First-principles data

formula & symmetry & case & theory & remark & result \\
\hline
rutile titania & P4$_{2}$/mnm & Ti-site Mo, charge 0, spin 1, about C2h symmetry, nucleus: Ti with 6 O at 1.93 to 1.98 Å, 3.58 Å from the atom with the most spin, mean of 2 alike & r2SCAN on HSE06 geometries & - & N↑ − N↓ in the atom's Voronoi cell 0.037 electrons \\
an adlayer of CH3 on Al-terminated Ni2Al3(10-11) & - & 1.21 nm² cell & rev-vdW-DF2 & - & work function Φ at 0.8 nm⁻² 3.98 eV; adsorbate Bader charge, averaged over the adlayer, at 0.8 adsorbates/nm² -0.74 e; work function Φ at 4.1 nm⁻² 4.43 eV; adsorbate Bader charge, averaged over the adlayer, at 4.1 adsorbates/nm² -0.73 e; work function Φ at 5.8 nm⁻² 4.63 eV; adsorbate Bader charge, averaged over the adlayer, at 5.8 adsorbates/nm² -0.71 e \\
Ge(111):H (1 H per top Ge) & - & etch step (*Ge)SiHCl2 + HF(g) → *GeH + SiHCl2F(g) (HF breaking the last Si-Ge back bond), 1.25 nm² surface cell & r2SCAN+rVV10 & - & Δμ$_{z}$ per cell (TS − initial surface, z pointing out of the surface) -0.15 e Å; transition-state Hirshfeld charge of the reacting germanium atom -0.01 e; transition-state Hirshfeld charge of the reacting silicon atom 0.30 e; transition-state Hirshfeld charge of the reacting fluorine atom -0.14 e; transition-state Hirshfeld charge of the reacting hydrogen atom 0.05 e; change in supercell dipole along the outward surface normal, from the pre-reaction surface to the post-reaction surface free of gaseous products 0.15 e Å \\
dissociation of [CeF2(H2O)7]²⁺ into [CeF2(OH)(H2O)5]⁺, H2O and H⁺ in water & - & - & ωB97M-V/SMD//B3LYP-D4 with no outer waters and a literature proton hydration energy & this method missed its lab check; the method's mean absolute error on like measurements is 4.1 log units & acid dissociation exponent at 25 °C -2.9; standard-state reaction Gibbs free energy (25 °C) -16.7 kJ mol⁻¹ \\